Simulation summary

r2SCAN+SOC gives LaPtPdIn (space group P-6m2) a D(E) averaged from about 0.2 eV below to about 0.2 eV above EF of 0.469 states/eV per atom.

r2SCAN+D3(BJ) gives neutral V_Se (site 4 of 4) in NbW₂ReSe₈ (space group Imm2) (24-atom cell, from the pure elements) a formation energy of 3.11 eV.

PET-OMat-S (machine-learned potential) gives a (100) slab of nickel selenite (space group Pnma) (5.8 Å film) (remark: not the ground state) a specific surface energy of 0.53 J m⁻².

r2SCAN+D3(BJ) gives neutral V_Cl (4-fold site) in RbBeCl₃ (space group C2/m) (30-atom cell, from the pure elements) (remark: doubtful: it includes the strain energy of another functional's geometry) a formation energy of 4.91 eV.

rVV10 predicts that Ta3CrSe8 (space group P-6m2) (remark: not the ground state) has a D(E) averaged from about 0.4 eV below to about 0.4 eV above EF of 0.666 states/eV per atom, a spin polarisation near the Fermi level of 12.71 % and a maximum atom-resolved spin moment of 2.286 μ_B.

HSE06 hybrid DFT predicts that a (100) slab of In₂Al₃P₅ (space group C2) (8.9 Å film) has a calculated minimum vertical band gap of 1.731 eV.

AM05 gives a neutral Ag-on-Al antisite in Ag2GaAlSe4 (space group I-4) (32-atom cell, from the pure elements) (remark: doubtful: it includes the strain energy of another functional's geometry) a formation energy of 2.87 eV.

r2SCAN meta-GGA predicts that Hf substituting for Nb (site 1 of 2) in monoclinic Nb6C5 (space group C2/m) (1 in 18) has an energy of substitution of -0.84 eV.

HSE06 hybrid DFT gives the (110) surface of Fe2CuAl3 (space group P4/mmm) (4.1 Å film) a D(E) averaged from about 0.2 eV below to about 0.2 eV above EF of 0.266 states/eV per atom, a spin polarisation near the Fermi level of -45.49 % and a maximum atom-resolved spin moment of 2.957 μ_B.

DFT (PBEsol) gives a neutral C interstitial in MgY3Sc3Se8 (space group R-3m) (30-atom cell, from the pure elements) a formation energy of 2.78 eV.

r2SCAN+rVV10 predicts that the (110) surface of MgRuCoSi (space group F-43m) (10.3 Å film) (remark: doubtful: it includes the strain energy of another functional's geometry) has a specific surface energy of 2.16 J m⁻².

r2SCAN+rVV10 gives an isolated sheet of aluminum selenide (space group P3m1) (1 layer) (remark: doubtful) an ionization energy of 6.86 eV.

MEAM (force field) predicts that MnFe₂CoNi₆ (space group P2₁/m) has a Hill-averaged shear modulus GH of 77.82 GPa, a Young's modulus E in the Hill approximation of 204.8 GPa, an ω_max(Γ) of the simulation cell of 297.0 1/cm, a ΔE_mix vs. P21/m MnFe₃Ni₆ and P21/m MnCo₃Ni₆ of -10.55 meV per atom, a Voigt-Reuss-Hill Poisson ratio ν_VRH of 0.316 and a longitudinal sound velocity vl (polycrystalline) of 5.844 km s⁻¹.

DFT-LDA gives a (112̄0) slab of Li₄SrAs₂ (space group R3̄m) (6.6 Å film) a specific surface energy of 0.96 J m⁻².

TPSS predicts that In_Sn in Mg₇Sn (space group I4/mmm) (1 in 9) (remark: doubtful: it includes the strain energy of another functional's geometry) has an energy of substitution of 0.27 eV.

r2SCAN meta-GGA gives CrNi7 (space group P4/mmm) a D(E) averaged from about 0.4 eV below to about 0.4 eV above EF of 1.318 states/eV per atom, a spin polarisation near the Fermi level of -20.28 % and a maximum atom-resolved spin moment of 2.336 μ_B.